Computed values

Compound & Space group & Case & Method & Result \\
\hline
iron digermanide & I4/mcm & Rh incorporated on the Ge sublattice (Rh$_\text{Ge}$), 1 in 16 & DFT (PBEsol) & average DOS within approximately ±0.4 eV of the Fermi level 0.596 states/eV per atom; spin polarization ratio near the Fermi energy -22.55 %; net spin magnetic moment per cell 9.195 μ_B; maximum spin magnetic moment on a single atom 1.328 μ_B \\
CmPt2 & Fd-3m & neutral Cm-on-Pt antisite, 24-atom cell & DFT (r2SCAN) & average DOS within approximately ±0.4 eV of the Fermi level 0.521 states/eV per atom; spin polarization ratio near the Fermi energy 7.76 %; net spin magnetic moment per cell 64.53 μ_B; maximum spin magnetic moment on a single atom 6.640 μ_B \\
NiCu$_5$ & Amm2 & neutral Cu vacancy (V$_\text{Cu}$) (site 1 of 5), 36-atom cell & r2SCAN+rVV10 & average DOS within approximately ±0.4 eV of the Fermi level 0.518 states/eV per atom \\
SrCa$_3$Zn$_2$ & P4mm & - & OFR2 & average DOS within approximately ±0.4 eV of the Fermi level 0.824 states/eV per atom \\
RhNi3Ge4 & Pm & - & hybrid DFT (HSE06) & average DOS within approximately ±0.4 eV of the Fermi level 0.222 states/eV per atom \\
Au5Ag & P4/mmm & neutral C interstitial, 24-atom cell & hybrid DFT (HSE06) & average DOS within approximately ±0.4 eV of the Fermi level 0.255 states/eV per atom \\
La2Au6Al & P-3m1 & - & DFT (r2SCAN) & average DOS within approximately ±0.4 eV of the Fermi level 0.437 states/eV per atom \\
palladium & Fm$\bar{3}$m & substitutional As (As$_\text{Pd}$), 1 in 27 & hybrid DFT (HSE06) & average DOS within approximately ±0.4 eV of the Fermi level 1.188 states/eV per atom \\
HfNbNi$_2$Si$_4$ & P4mm & - & DFT (r2SCAN) & average DOS within approximately ±0.4 eV of the Fermi level 0.435 states/eV per atom; spin polarization ratio near the Fermi energy -11.80 % \\
Fe2B & I4/mcm & Mg substituting for Fe, 1 in 16 & DFT (r2SCAN) & average DOS within approximately ±0.4 eV of the Fermi level 0.464 states/eV per atom; spin polarization ratio near the Fermi energy -40.75 %; net spin magnetic moment per cell 32.77 μ_B; maximum spin magnetic moment on a single atom 2.430 μ_B \\
Cu$_2$ZnAlSe$_4$ & I$\bar{4}$2m & neutral Se self-interstitial (Se$_\text{i}$), 32-atom cell & hybrid DFT (HSE06) & average DOS within approximately ±0.4 eV of the Fermi level 0.377 states/eV per atom \\
La$_2$Au$_3$AgAl$_4$ & P$\bar{4}$m2 & neutral antisite Ag on the Au sublattice (Ag$_\text{Au}$) (5-fold site), 30-atom cell & DFT (r2SCAN) & average DOS within approximately ±0.4 eV of the Fermi level 0.503 states/eV per atom \\
Mo5RuPtAl & Pmm2 & Ni substituting for Pt, 1 in 4 & hybrid DFT (HSE06) & average DOS within approximately ±0.4 eV of the Fermi level 0.454 states/eV per atom \\
BaCuSO & Pmmm & - & hybrid DFT (HSE06) & average DOS within approximately ±0.4 eV of the Fermi level 0.249 states/eV per atom; ΔE$_{mix}$ vs. P4/mmm BaCuO$_2$ and P4/mmm BaCuS$_2$ 223.5 meV per atom \\
Ba$_3$RuPd$_4$Au$_4$ & P2 & - & HISS+SOC & average DOS within approximately ±0.4 eV of the Fermi level 0.295 states/eV per atom \\
BaIrPtGa2 & P4/nmm & neutral Pt-on-Ir antisite, 30-atom cell & MVS & average DOS within approximately ±0.4 eV of the Fermi level 0.409 states/eV per atom \\